DFT results

formula & case & functional & remark & indium-115 quadrupolar coupling C_Q [MHz] & quadrupolar asymmetry parameter η_Q \\
\hline
InGaZnO4 in the amorphous phase & In atom (bonded to 5 O at 2.07 to 2.18 Å), defect-free, quenched sample 2 & r2SCAN meta-GGA & such values missed their lab check, which had only other elements; a learned potential made the glass & -160 & 0.84 \\